{"compound": "MgRhSi2", "space_group": "Cmcm", "system": "neutral Rh-on-Si antisite, 32-atom cell, from the pure elements", "method": "optB88-vdW", "remark": "doubtful: it includes the strain energy of another functional's geometry", "formation energy E_f [eV]": -0.12}
{"compound": "NbTi₅Si₆", "space_group": "Immm, No. 71", "system": "point defect V_Ti⁰ (site 2 of 3), 24-atom supercell", "method": "r2SCAN", "average outward displacement of the defect's nearest neighbors [angstrom]": -0.035, "greatest distance moved by any host atom [angstrom]": 0.190}
{"compound": "Pt₃Au₂", "space_group": "P3̄m1, No. 164", "system": "point defect Ag_Au, 1 of 14 replaced", "method": "r2SCAN", "a-axis lattice constant [angstrom]": 2.794, "length of lattice vector c [angstrom]": 11.92, "mean dopant-site bond length (CN = 12) [angstrom]": 2.836, "change in average atomic volume [%]": -0.118}
{"compound": "Cu₂Al₃", "space_group": "Fmmm, No. 69", "method": "PBEsol", "N(E) within ~0.4 eV of E_F [states/eV per atom]": 0.342}
{"compound": "ScFe4As2", "space_group": "P42/mnm", "system": "(100) surface, 10.4 Å film", "method": "HSE06", "net magnetization [Bohr magnetons per atom]": 1.53}
{"compound": "HfMoPt₄Si₆", "space_group": "Pm, No. 6", "system": "point defect V_Si⁰ (next to 2 Hf, 4 Pt and 2 Si), 24-atom supercell", "method": "r2SCAN", "average outward displacement of the defect's nearest neighbors [angstrom]": 0.058, "greatest distance moved by any host atom [angstrom]": 0.337}
{"compound": "Zr₃AlC", "space_group": "Cmcm, No. 63", "method": "HSE12s", "N(E) within ~0.4 eV of E_F [states/eV per atom]": 0.524}
{"compound": "β-MoSi2", "space_group": "P6222", "system": "Ru substituting for Si, 1 in 18", "method": "HSE06", "remark": "doubtful: it includes the strain energy of another functional's geometry", "substitutional energy [eV]": 2.31}
{"compound": "(112̄0) YTaN₂ surface", "space_group": "P6₃/mmc, No. 194", "system": "4.7 Å thick", "method": "PBEsol", "surface energy γ [J m-2]": 2.56}
{"compound": "Ba₂Zn₄Ga₃Ge", "space_group": "C222, No. 21", "system": "point defect Cd_Ga (5-fold site), 1 of 9 replaced", "method": "HSE06", "remark": "doubtful", "substitutional energy [eV]": 0.38}
{"compound": "Ti2VO6", "space_group": "P42/mnm", "method": "LDA", "maximum spin magnetic moment on a single atom [Bohr magnetons]": 0.898}
{"compound": "(100) CaRuRhC₂ surface", "space_group": "I4̄m2, No. 119", "system": "14.8 Å thick", "method": "SOGGA", "remark": "doubtful: it includes the strain energy of another functional's geometry", "surface energy γ [J m-2]": 1.71}
{"compound": "(110) Heusler MnRh₂Al surface", "system": "6.3 Å thick", "method": "LDA", "WF [eV]": 4.68}
{"compound": "BeCd₄Te₅", "space_group": "Imm2, No. 44", "system": "point defect V_Te⁰ (next to 2 Be and 2 Cd), 30-atom supercell", "method": "HSE06", "calculated largest eigenvalue gap in the neighborhood of the Fermi level [eV]": 1.955, "calculated energy gap between occupied and unoccupied states [eV]": 1.955}
{"compound": "ZrTi₂SnSe₈", "system": "point defect V_Se⁰ (next to 1 Sn and 2 Ti) in a sheet, 24-atom supercell", "method": "LDA", "calculated largest eigenvalue gap in the neighborhood of the Fermi level [eV]": 0.388, "calculated energy gap between occupied and unoccupied states [eV]": 0.388}
{"compound": "Tl₂Cu₂ZrS₄", "space_group": "P1̄, No. 2", "system": "point defect P_S (3-fold site), 1 of 12 replaced", "method": "MACE-MPA-0 (machine-learned potential)", "substitutional energy [eV]": 1.45}